Calculated properties

compound & space group & method & result \\
\hline
RbTmMo2O8 (rubidium thulium molybdenum oxide) & C2/c & DFT (r2SCAN) & NN Mo–O separation 1.75 Å; NN Tm–O separation 2.24 Å; NN Rb–O separation 2.77 Å \\
(NH4)2CrO4 & C2/m & r2SCAN+rVV10 & NN N–H separation 1.03 Å; NN Cr–O separation 1.64 Å \\
BaSr2CaTe4 (barium strontium calcium telluride) & P2/m & r2SCAN+rVV10 & NN Sr–Te separation 3.28 Å; NN Ca–Te separation 3.29 Å; NN Ba–Te separation 3.40 Å \\
BaAu3 & Pmmm & DFT (r2SCAN) & dNN(Au–Au) 2.67 Å; NN Ba–Au separation 3.44 Å \\
Li3BiI6 (lithium bismuth iodide) & C2 & r2SCAN+rVV10 & NN Li–I separation 2.90 Å; NN Bi–I separation 3.06 Å \\
intermetallic La3Pt2Al9 & Immm & DFT (r2SCAN) & NN Pt–Al separation 2.53 Å; dNN(Al–Al) 2.70 Å; NN La–Al separation 3.22 Å \\
C16H12O2S9 & P-1 & r2SCAN+rVV10 & NN C–H separation 1.08 Å; NN C–O separation 1.22 Å; dNN(C–C) 1.35 Å; NN C–S separation 1.70 Å \\
LaPdZnSi2 (lanthanum palladium zinc silicide) & I-4m2 & DFT (r2SCAN) & dNN(Si–Si) 2.41 Å; NN Pd–Si separation 2.51 Å; NN Zn–Si separation 2.51 Å; NN La–Si separation 3.21 Å \\
Br4Cl2K2Pu & C2/m & r2SCAN+rVV10 & NN Pu–Cl separation 2.58 Å; NN Pu–Br separation 2.75 Å; NN K–Cl separation 3.11 Å \\
Nb5W4Mo & P4/mmm & DFT (r2SCAN) & NN Nb–Mo separation 2.79 Å; NN Nb–W separation 2.79 Å \\
InP2RbS7 & C2 & r2SCAN+rVV10 & NN P–S separation 2.01 Å; NN In–S separation 2.60 Å; NN Rb–S separation 3.43 Å \\
ILiPbSe & R3m & r2SCAN+rVV10 & NN Li–Se separation 2.88 Å; NN Pb–Se separation 2.92 Å; NN Li–I separation 2.98 Å \\